Within hybrid DFT (HSE06), Cu substituting for Ni (next to 8 Ni and 4 Pt) in PtNi2 (C2/m) (1 in 24) is found to have an average DOS within approximately ±0.4 eV of the Fermi level of 0.341 states/eV per atom, a DOS spin polarization near E_F of -38.55 %, a total spin moment per cell of 27.99 μB and a largest atomic spin magnetic moment of 1.234 μB.

orthorhombic CuAl₂AsSe₂ (#22) was studied in DFT-PBEsol (remark: doubtful: it relaxed to a cell whose proportions differ from the given one's by over 8%), where its average volume per atom equals 22 A^3/atom.

trigonal Pb₅SnSe₆ (#164) was studied in DFT-PBEsol, where its calculated gap between the highest occupied and lowest unoccupied levels equals 0.000 eV and its calculated widest band gap in the vicinity of the Fermi level equals 0.208 eV.

MoPd8 (I4/mmm) was studied in DFT (r2SCAN), where its average DOS within approximately ±0.2 eV of the Fermi level equals 0.819 states/eV per atom.

A substitutional molybdenum impurity at the copper site in Cu3Au-type PtCu₃ (1 of 24 replaced) was studied in DFT (r2SCAN), where its unit-cell parameter a equals 3.697 Å, its average of the 12 shortest interatomic distances from the doping site equals 2.634 Å and its ΔV_atom/V_atom equals 1.146 %.

Cu substituting for Fe (site 2 of 6) in MnFe9CoPt (P4mm) (1 in 18) was studied in MACE-MPA-0 (machine-learned potential), where its substitution energy equals 0.7 eV.

Within PBEsol+SOC, an orthorhombic MnNi₅(010) slab (#65) (film thickness 5.2 Å) is found to have an average DOS within approximately ±0.2 eV of the Fermi level of 1.483 states/eV per atom, a largest atomic spin magnetic moment of 2.691 μB and a largest magnitude of the atomic orbital moment μ_L of 0.044 μB.

A substitutional gold impurity at the copper site (site 3 of 9) in monoclinic Pd₂AgCu₉Sn₄ (#6) (1 of 18 replaced) was studied in DFT (r2SCAN), where its average DOS within approximately ±0.4 eV of the Fermi level equals 0.288 states/eV per atom.

Rh substituting for Ge in kesterite Cu2ZnGeS4 (I-4) (1 in 4) was studied in DFT-PBEsol, where its substitution energy equals 1.2 eV.

Within vdW-DF-cx, a substitutional sulfur impurity at the bromine site in monoclinic WOBr₂I₂ (#12) (doped with 25% sulfur) (remark: doubtful) is found to have an average DOS within approximately ±0.4 eV of the Fermi level of 0.537 states/eV per atom.

Bi substituting for Te in Sn3Te2S2 (P-1) (1 in 10) was studied in SOGGA (remark: doubtful: it includes the strain energy of another functional's geometry), where its substitution energy equals 0.6 eV.

Within DFT (r2SCAN), a substitutional zirconium impurity at the hafnium site in tetragonal Hf₂TiTaN (#123) (1 of 12 replaced) is found to have a substitution energy of 0.0 eV.